Calculated properties

Calculations on CaN6 in Fddd with r2SCAN+D3(BJ) yield a V/N of 13.0 Å^3/atom.
With HSE, we obtain for FeB-type TiSi in Pnma (+2.25% shear strain between [100] and [010]) a lowest optical phonon frequency at Γ (imaginary shown as negative) of 176.8 cm-1.
Calculations on Co2SbAsS2 in P21 (+3% uniaxial strain along [001], other dimensions held) with r²SCAN yield a calculated bandgap energy of 0.70 eV.
With r²SCAN, we obtain for CdSe2Te6Zn7 in No. 25 (-1.6% (010) biaxial strain) a unit cell dimension a of 4.217 Å, a lattice parameter b of 8.691 Å, a lattice parameter c of 11.90 Å, a ρ_calc of 5.687 g/cm³, a mean distance to the closest neighbouring atom of 2.579 Å and a minimum distance from Cd to its nearest neighbors of 2.765 Å.
Calculations on RhSbV in No. 216 (P = 2.5 GPa) with TM yield a total magnetic moment per atom of 0.33 μB per atom.
With GGA-PBEsol, we obtain for AgCa2Pt3 in No. 166 an enthalpy of formation of -0.75 eV/atom.
Calculations on GeTe2 in I4/mmm (on the lattice of SnTe2) with r2SCAN+rVV10 yield an average DOS within approximately ±0.2 eV of the Fermi level of 0.433 states/eV per atom.
Calculations on MgIn2 in R32 with r²SCAN yield a unit cell dimension a of 5.696 Å, a lattice parameter c of 15.56 Å, a ρ_calc of 5.786 g/cm³ and a mean distance to the closest neighbouring atom of 3.188 Å.
With DD-RSH-CAM, we obtain for B2Cu2S3Se in No. 5 (-2% (001) biaxial strain) a calculated bandgap energy of 2.82 eV.
Calculations on BaSrRu4Ge2AsP in Amm2 with AM05 (remark: doubtful: it includes the strain energy of another functional's geometry) yield an enthalpy of formation of -0.61 eV/atom.
With LDA, we obtain for Ba2LaO6Ta in No. 12 a calculated bandgap energy of 3.53 eV.
Calculations on CoO2Se2Sr2Zn in No. 156 (ε = -1.5% along [11-20], all other strain components zero) with LDA+U (remark: not the ground state) yield a largest local spin magnetic moment μ_spin of 2.452 μB.